Calculated properties

compound, symmetry, theory, ΔE_f [eV atom⁻¹]
Cs6AgO2, C2/m, r2SCAN+rVV10, -0.73